DFT results

Compound & Symmetry & Case & Theory & Remark & Energy of substitution [eV] \\
\hline
Rh5Ge7 & I4mm & Pb(Ge) (site 1 of 3), 1 of 21 replaced & r²SCAN & - & 0.83 \\
δ-Al3Ni2 & P-3m1 & Ag substituting for Ni, 1 in 12 & OFR2 & doubtful: it includes the strain energy of another functional's geometry & 1.63 \\
YIr4B4 & P42/n & O substituting for B, 1 in 16 & MACE-MPA-0 (machine-learned potential) & - & -0.43 \\
CuSbF6 & Fm-3m & Ge substituting for Sb, 1 in 4 & r²SCAN & - & -0.82 \\
zinc blende CdS & F-43m & Sc(Cd), 1 of 16 replaced & r²SCAN & doubtful & -1.70 \\
RhSn2 & I4/mcm & Ge(Sn), 1 of 16 replaced & optB88-vdW & doubtful: it includes the strain energy of another functional's geometry & 0.13 \\
Hf3Zr3VBi2 & P31m & Ti substituting for Zr, 1 in 9 & HSE06 & - & 0.46 \\
LaPd5P & P4/mmm & As substituting for P, 1 in 4 & HSE06 & - & 0.17 \\
GaAl3PAs3 & Amm2 & Pb substituting for Al (next to 4 As), 1 in 18 & r²SCAN & doubtful & 2.56 \\
AlB2-type MgB2 & P6/mmm & As(Mg), 1 of 18 replaced & vdW-DF3-opt1 & doubtful: it includes the strain energy of another functional's geometry & 2.44 \\
L12-ordered CrPt3 & - & Ag(Cr), 1 of 8 replaced & PET-OMat-S (machine-learned potential) & - & 1.03 \\
Pb4SnSSe4 & R3m & Cl(S), 1 of 4 replaced & SOGGA & doubtful: it includes the strain energy of another functional's geometry & -0.13 \\
1T-HfTe2 & - & Sn(Hf), 1 of 9 replaced & r²SCAN & doubtful: it includes the strain energy of another functional's geometry & 2.93 \\
Ta4Al3 & P6/mmm & Hf(Ta) (8-fold site), 1 of 16 replaced & GGA-PBEsol & - & -0.07 \\
Ta4CoP & I422 & Te substituting for P, 1 in 4 & r²SCAN-L & doubtful: it includes the strain energy of another functional's geometry & 3.46 \\
rhombohedral double perovskite Ba$_{2}$BiO$_{6}$Ta & - & iridium-for-bismuth substitution, 1/4 substitution & GGA-PBEsol & - & 2.29 \\